Computed values

Sm$_3$Pm$_2$CeN$_6$ in C2/m, no. 12 was studied in DFT (r2SCAN), where its net magnetic moment excluding the Pm and Sm 4f moments equals 0.00 μB per formula unit.